First-principles data

## AlN(0001) fully capped at the top Al atoms by OH (three in four) and H₂O (one in four), recoil ejection of N from the surface, kick along the outward normal to the N atom, which has 4 N-Al bonds to the surface and lies 2.87 Å below the highest atom, 1.00 nm² cell at 0 K, one trajectory after a recoil of 16.32 eV
r2SCAN molecular dynamics results
elevation of N relative to its starting height at an elapsed time of 3.66 fs: 0.54 Å
elevation of N relative to its starting height at an elapsed time of 7.65 fs: 1.07 Å
elevation of N relative to its starting height at an elapsed time of 11.51 fs: 1.51 Å
elevation of N relative to its starting height at an elapsed time of 17.58 fs: 2.04 Å
elevation of N relative to its starting height at an elapsed time of 25.24 fs: 2.56 Å
elevation of N relative to its starting height at an elapsed time of 33.28 fs: 3.04 Å

## initially clean Mo(110) surface with N at a coverage of 3.6 × 10¹⁴ cm⁻², recoil ejection of N from the surface, kick along the outward normal to the N atom, which has 3 N-Mo bonds to the surface and is outermost, 0.84 nm² cell at 0 K, one trajectory after a recoil of 7.295 eV
r2SCAN molecular dynamics results
elevation of N relative to its starting height at an elapsed time of 5.59 fs: 0.53 Å
elevation of N relative to its starting height at an elapsed time of 12.78 fs: 1.06 Å
elevation of N relative to its starting height at an elapsed time of 24.02 fs: 1.58 Å
elevation of N relative to its starting height at an elapsed time of 40.22 fs: 2.07 Å
elevation of N relative to its starting height at an elapsed time of 59.87 fs: 2.52 Å